DFT results

1. Rh2Sn3S3 (R-3): phonons at Γ and the response to a field (r²SCAN) static dielectric constant ε_s (AMSET input) 20.6, effective polar optical phonon energy ħω_po 24 meV
2. SnGeO4 (Cmmm): phonons at Γ and the response to a field (r²SCAN) static dielectric constant ε_s (AMSET input) 12.5, effective polar optical phonon energy ħω_po 75 meV
3. TiSnO4 (P-421m), temperature: 900, bands: hse06, carriers: holes, doping: 19: phonons at Γ and the response to a field (r²SCAN+U) static dielectric constant ε_s (AMSET input) 50.2, effective polar optical phonon energy ħω_po 80 meV
4. Mg2InSbN4 (Pmn21): phonons at Γ and the response to a field (r²SCAN) static dielectric constant ε_s (AMSET input) 9.5, effective polar optical phonon energy ħω_po 77 meV
5. AgCd2GaSe2S2 (Cm): phonons at Γ and the response to a field (r²SCAN+rVV10) static dielectric constant ε_s (AMSET input) 10.8, effective polar optical phonon energy ħω_po 25 meV
6. BiIrS (P213), temperature: 600, carriers: electrons, doping: 19: phonons at Γ and the response to a field (r²SCAN+rVV10) static dielectric constant ε_s (AMSET input) 25.6, effective polar optical phonon energy ħω_po 20 meV
7. CaMgS2 (R-3m): phonons at Γ and the response to a field (r²SCAN+rVV10) static dielectric constant ε_s (AMSET input) 12.3, effective polar optical phonon energy ħω_po 47 meV
8. MgBeSi2P4 (I-4): phonons at Γ and the response to a field (r²SCAN) static dielectric constant ε_s (AMSET input) 10.2, effective polar optical phonon energy ħω_po 61 meV
9. Mg4CdSe5 (Cmc21), temperature: 900, bands: hse06, carriers: electrons, doping: 19: phonons at Γ and the response to a field (r²SCAN) static dielectric constant ε_s (AMSET input) 7.2, effective polar optical phonon energy ħω_po 35 meV
10. rock-salt BaTe (Fm-3m): phonons at Γ and the response to a field (r²SCAN) static dielectric constant ε_s (AMSET input) 11.5, effective polar optical phonon energy ħω_po 17 meV
11. Cu2O (Pn-3m): phonons at Γ and the response to a field (r²SCAN) static dielectric constant ε_s (AMSET input) 9.2, effective polar optical phonon energy ħω_po 51 meV
12. AgZn2AlSe4 (I-42m): phonons at Γ and the response to a field (r²SCAN+rVV10) static dielectric constant ε_s (AMSET input) 9.0, effective polar optical phonon energy ħω_po 31 meV
13. BiScO4 (P2/c): phonons at Γ and the response to a field (r²SCAN+rVV10) static dielectric constant ε_s (AMSET input) 17.7, effective polar optical phonon energy ħω_po 67 meV
14. In7AlAs8 (F-43m), temperature: 900, carriers: electrons, doping: 19: phonons at Γ and the response to a field (r²SCAN+rVV10) static dielectric constant ε_s (AMSET input) 14.7, effective polar optical phonon energy ħω_po 29 meV
15. Zn2InPN4 (Pmn21): phonons at Γ and the response to a field (r²SCAN) static dielectric constant ε_s (AMSET input) 10.8, effective polar optical phonon energy ħω_po 75 meV
16. InAlO3 (P63/mmc): phonons at Γ and the response to a field (r²SCAN) static dielectric constant ε_s (AMSET input) 9.9, effective polar optical phonon energy ħω_po 81 meV